Calculated properties

Formula	Space group	System	Theory	Remark	Workfunction [eV]
PdNiAuIn$_{2}$ intermetallic	P3m1	(11$\bar{2}$0) face, film 6.6 angstroms in thickness	HSE06	-	4.42
Mg$_{5}$La$_{4}$Y intermetallic	P4/mmm	(110) face, film 11.0 angstroms in thickness	PBEsol	-	3.30
ordered Ba$_{0.75}$Sr$_{0.25}$	C2/m	(100) face, film 9.2 angstroms in thickness	vdW-DF	-	0.56
ScNiGa2	Cmcm	(001) surface, 9.6 Å film	PBEsol	-	4.27
YScRhPt intermetallic	P4mm	(110) face, film 11.7 angstroms in thickness	HSE12s	-	3.63
Hf$_{2}$ZrNbN$_{4}$ (hafnium zirconium niobium nitride)	R$\bar{3}$m	(11$\bar{2}$0) face, film 4.7 angstroms in thickness	LDA	-	3.47
ordered In$_{0.875}$Ga$_{0.125}$Se	-	neutral Va$_{In}$ center (site 3 of 3) in a sheet, supercell of 32 atoms	LDA	doubtful	5.77
TaV$_{2}$Ru intermetallic	F$\bar{4}$3m	(110) face, film 6.5 angstroms in thickness	r²SCAN	-	4.68
CaMg5Y4	P4/mmm	(101) surface, 11.1 Å film	r2SCAN+D3(BJ)	-	3.13
TaCo$_{4}$Al$_{5}$ intermetallic	P4/mmm	(101) face, film 5.6 angstroms in thickness	HSE06	doubtful	3.85
CaCoGa$_{4}$ intermetallic	Pmma	(001) face, film 6.8 angstroms in thickness	HSE06	-	3.22
IrRhPd intermetallic	P$\bar{3}$m1	(10$\bar{1}$0) face, film 9.4 angstroms in thickness	HSE06	-	5.07
Co$_{2}$Ni intermetallic	-	film with its surfaces parallel to the (001) planes, parent-cubic {100} orientation, thickness of about 10 Å, with replacement of the outermost cobalt by rhodium	HSE06	-	4.59
Zr$_{5}$VRu$_{4}$ intermetallic	P4/mmm	(110) face, film 4.6 angstroms in thickness	HSE06	not the ground state; doubtful	3.83
NiFe	P4/nmm	(100) surface, 7.3 Å film	LDA	-	4.67
Sc3PdO	-	(100) film, about 9 Å thick (on the ordered crystal's own axes), with Lu for the outermost Sc	PBEsol	-	2.74